DFT results

Crystal, Symmetry, System, Theory, Remark, Substitution energy [eV]
Zn-In compound ZnIn2, "Fm-3m, No. 225", "tin at the indium position, sublattice concentration 1/16", HSE06, -, 0.17
NbHf3CN2, "I4mm, No. 107", "oxygen at the carbon position, sublattice concentration 1/5", SCAN+rVV10, doubtful: it includes the strain energy of another functional's geometry, -2.82
calcium iridate (CaIrO3), "P6322, No. 182", "vanadium at the iridium position, sublattice concentration 1/6", HSE06, -, -6.47
Cs3LaI6, P42/m, "Br substituting for I (5-fold site), 1 in 24", SevenNet-l3i5+D3(BJ) (machine-learned potential), -, -0.48
Sc-Hf-Ir compound ScHfIr2, "P4/mmm, No. 123", "titanium at the scandium position, sublattice concentration 1/8", r2SCAN+SOC, -, 0.80
Cr3Si-type PtTi3, -, "indium at the titanium position, sublattice concentration 1/24", PBEsol, -, 0.60
zirconium monotelluride (ZrTe), "P-6m2, No. 187", "sodium at the zirconium position, sublattice concentration 1/18", PET-OMAD-S (machine-learned potential), -, 0.79
InBi2Sb3Te9, "P3m1, No. 156", "germanium at the bismuth position (site 1 of 2), sublattice concentration 1/6", LDA, doubtful: it includes the strain energy of another functional's geometry, 0.57
zirconium titanium nitride (ZrTi2N3), "P-3m1, No. 164", "phosphorus at the nitrogen position (site 2 of 4), sublattice concentration 1/24", optPBE-vdW, doubtful: it includes the strain energy of another functional's geometry, 3.37
WAl4, Cm, "Ta substituting for W (10-fold site), 1 in 6", r2SCAN+SOC, doubtful: it includes the strain energy of another functional's geometry, 0.14
tin bismuth sulfide (SnBi4S7), "P-3m1, No. 164", "phosphorus at the sulfur position (site 2 of 4), sublattice concentration 1/21", LDA, doubtful: it includes the strain energy of another functional's geometry, 1.52
tellurium trioxide (TeO3), "P6322, No. 182", "niobium at the tellurium position, sublattice concentration 1/12", r2SCAN+D3(BJ)-ATM, -, -5.11